Computed values

Q: What does DFT-r2SCAN give for an O atom (bonded to 1 In and 2 Ga; 2.68 Å from the defect) at an O vacancy holding one H (charge -1; as H on metal; the missing O was bonded to 3 In and 1 Ga; nearest metals Ga at 1.5 Å, In at 2.4 Å, In at 2.4 Å, In at 2.5 Å and Ga at 3.6 Å) in amorphous ternary oxide containing indium and gallium in a mole ratio of 1 to 1 (remark: such values missed their lab check; a learned potential made the glass; it may ionize in a larger cell; metals trap two of the electrons, and in HSE06 such forms are almost never as stable as charge +1)?
A: The ¹⁷O QCC (C_Q) is 4.82 MHz and the ηQ is 0.36.